[harmonic transition-state theory on optB88-vdW//rev-vdW-DF2] CH2CO* dissociation into CH2* and CO* on Rh(100) (remark: the same calculation in rev-vdW-DF2 missed its lab check on barriers): log10 of the forward rate constant in s⁻¹ at 200 °C = 7.3, log10 of the forward rate constant in s⁻¹ at 300 °C = 8.5, log10 of the forward rate constant in s⁻¹ at 400 °C = 9.4, log10 of the reverse rate constant in s⁻¹ at 300 °C, per site at unit coverages = 3.0, base-10 logarithm of the reactive sticking coefficient at 300 °C = 0.0
[harmonic transition-state theory on optB88-vdW//rev-vdW-DF2] the reaction Si2Cl6* → SiCl2SiCl3* + Cl* on Co/Si-terminated CoSi(100) precovered with 1.9 (Cp) per nm², 1.56 nm² cell (remark: the same calculation in rev-vdW-DF2 missed its lab check on clean surfaces' barriers; may be too fast, as any rise to the separated fragments isn't counted): log10 of the forward rate constant in s⁻¹ at 200 °C = 12.1, log10 of the forward rate constant in s⁻¹ at 300 °C = 12.2, log10 of the forward rate constant in s⁻¹ at 400 °C = 12.3, log10 γ (reaction probability per gas-phase collision with the surface, no blocking by the layer, 300 °C) = 0.0
[harmonic transition-state theory on rev-vdW-DF2] CHC(C)O* dissociation into CCO* and CH* on Ir(100) (remark: this method missed its lab check on barriers): log10 of the forward rate constant in s⁻¹ at 200 °C = 5.9, log10 of the forward rate constant in s⁻¹ at 300 °C = 7.3, log10 of the forward rate constant in s⁻¹ at 400 °C = 8.3, log10 of the reverse rate constant in s⁻¹ at 300 °C, per site at unit coverages = -3.2
[harmonic transition-state theory on r2SCAN+rVV10//rev-vdW-DF2] reaction SiHCl3* → SiHCl2* + Cl* on Si-terminated C54-TiSi2(111) precovered with 3.9 (Cp) per nm², simulation cell of 1.82 nm² in the surface plane (remark: the same calculation in rev-vdW-DF2 missed its lab check on clean surfaces' barriers; the layer has a lower arrangement that the search missed): log10 of the forward rate constant in s⁻¹ at 200 °C = -8.7, log10 of the forward rate constant in s⁻¹ at 300 °C = -5.1, log10 of the forward rate constant in s⁻¹ at 400 °C = -2.6, log10 γ (reaction probability per gas-phase collision with the surface, no blocking by the layer, 300 °C) = -17.9